Crystal & Space group & Method & Shortest bond length from La to its first coordination sphere [Å] & Maximum distance from La to its first-shell neighbors [Å] \\
\hline
B2 C2 La3 N2 & C2/m & r2SCAN & 2.578 & 2.876 \\